Calculated properties

## CrO₆TeTl [P-31c, trigonal]
HSE06 results
calculated E_gap: 1.7 eV

## Cu3Sb(PO4)4 [Pm]
HSE06 results
calculated E_gap: 1.4 eV

## Se₅V [Cmcm, orthorhombic]
HSE06 results
calculated E_gap: 0.0 eV

## Ce₂Na₃Te₆Th [C2/m, monoclinic]
HSE06 results
calculated E_gap: 0.0 eV

## FeIr₂Ni₃ [P-1, triclinic]
HSE06 results
calculated E_gap: 0.0 eV

## C4H10N10O8P2Zn3 [C2/c]
r2SCAN+rVV10 results
calculated E_gap: 4.4 eV

## Ag₄BaTe₃ [P4/mmm, tetragonal]
HSE06 results
calculated E_gap: 0.8 eV

## CsGdHgSe₃ [Cmcm, orthorhombic]
HSE06 results
calculated E_gap: 2.4 eV
expt.: band gap 2.53 eV (orthorhombic, single crystal, (001) face)

## LaSe₅Th₄ [C2/m, monoclinic]
r2SCAN+rVV10 results
calculated E_gap: 0.0 eV

## Ba3MnAmS6 [R-3c]
r2SCAN+rVV10 results
calculated E_gap: 0.0 eV

## AlS [C2/m]
HSE06 results
calculated E_gap: 2.5 eV

## LaAgTiO4 [P4/nmm]
GW (G0W0 from r2SCAN) results
calculated E_gap: 3.1 eV